First-principles data

tetragonal CuAlGeSe4 in No. 82 (temperature: 300 K) was studied in r²SCAN, where its third- to second-order force ratio F3/F2 in percent at classical thermal displacements equals 18, its percent of heat-carrying phonon scattering due to four-phonon processes equals 9 and its coherences' conductivity κC as a percentage of total lattice thermal conductivity equals 1.
tetragonal CuCoAlSe4 in No. 91 (temperature: 600 K) was studied in r²SCAN, where its third- to second-order force ratio F3/F2 in percent at classical thermal displacements equals 29, its percent of heat-carrying phonon scattering due to four-phonon processes equals 10 and its coherences' conductivity κC as a percentage of total lattice thermal conductivity equals 10.
tetragonal TbBi2O4Cl in No. 123 (temperature: 600 K) was studied in r²SCAN, where its third- to second-order force ratio F3/F2 in percent at classical thermal displacements equals 21, its percent of heat-carrying phonon scattering due to four-phonon processes equals 14 and its coherences' conductivity κC as a percentage of total lattice thermal conductivity equals 10.
tetragonal BaAl4As2O12 in No. 87 (temperature: 600 K) was studied in r²SCAN, where its third- to second-order force ratio F3/F2 in percent at classical thermal displacements equals 15, its percent of heat-carrying phonon scattering due to four-phonon processes equals 7 and its coherences' conductivity κC as a percentage of total lattice thermal conductivity equals 17.
Within r²SCAN, monoclinic Mg5CdO6 in No. 12 (temperature: 600 K) is found to have a third- to second-order force ratio F3/F2 in percent at classical thermal displacements of 19 and a percent of heat-carrying phonon scattering due to four-phonon processes of 12.
cubic Th3Sb4 in No. 220 (temperature: 300 K) was studied in r2SCAN+rVV10, where its third- to second-order force ratio F3/F2 in percent at classical thermal displacements equals 15, its percent of heat-carrying phonon scattering due to four-phonon processes equals 5 and its coherences' conductivity κC as a percentage of total lattice thermal conductivity equals 6.
Ca2AsI in R-3m (at 300 K) was studied in r2SCAN+rVV10, where its third- to second-order force ratio F3/F2 in percent at classical thermal displacements equals 19, its percent of heat-carrying phonon scattering due to four-phonon processes equals 13 and its coherences' conductivity κC as a percentage of total lattice thermal conductivity equals 3.
hexagonal Ba3Sr3Bi2N2 in No. 194 (temperature: 300 K) was studied in r2SCAN+rVV10, where its third- to second-order force ratio F3/F2 in percent at classical thermal displacements equals 16, its percent of heat-carrying phonon scattering due to four-phonon processes equals 18 and its coherences' conductivity κC as a percentage of total lattice thermal conductivity equals 24.
tetragonal Al2CS in No. 115 (temperature: 300 K) was studied in r²SCAN, where its third- to second-order force ratio F3/F2 in percent at classical thermal displacements equals 15, its percent of heat-carrying phonon scattering due to four-phonon processes equals 5 and its coherences' conductivity κC as a percentage of total lattice thermal conductivity equals 0.00.
Within r2SCAN+rVV10, hexagonal CsAs4O6I in No. 191 (temperature: 600 K) is found to have a third- to second-order force ratio F3/F2 in percent at classical thermal displacements of 21, a percent of heat-carrying phonon scattering due to four-phonon processes of 19 and a coherences' conductivity κC as a percentage of total lattice thermal conductivity of 10.
Within r²SCAN, tetragonal CaAlGeF in No. 129 (temperature: 300 K) is found to have a third- to second-order force ratio F3/F2 in percent at classical thermal displacements of 20, a percent of heat-carrying phonon scattering due to four-phonon processes of 10 and a coherences' conductivity κC as a percentage of total lattice thermal conductivity of 4.
Within r2SCAN+rVV10, hexagonal ordered InSe0.75S0.25 in No. 186 (temperature: 300 K) is found to have a third- to second-order force ratio F3/F2 in percent at classical thermal displacements of 19, a percent of heat-carrying phonon scattering due to four-phonon processes of 15 and a coherences' conductivity κC as a percentage of total lattice thermal conductivity of 1.